Mn2Ni2SiGe in Pmc2_1, No. 26 by DFT (PBE) => formation energy -0.36 eV per atom
SnTi3Se8 in P-4, No. 81 by BLYP (remark: doubtful: it relaxed to a cell whose proportions differ from the given one's by over 8%) => formation energy -0.85 eV per atom